Simulation summary

formula	method	remark	energy change of the surface reaction, each species adsorbed on its own [eV]
H loss from cyclo[CH(CH2CH3)CH2CH2CH2CH2]* to the surface, giving cyclo[C(CH2CH3)CH2CH2CH2CH2]* + H*, on Ni(111)	rev-vdW-DF2	not checked against measurements	0.45
surface dissociation step Al(C2H5)2Cl* + * → Al(C2H5)2* + Cl* on Al/Ni-terminated NiAl(110)	RPBE//rev-vdW-DF2	this method puts whole depositions too far uphill	0.24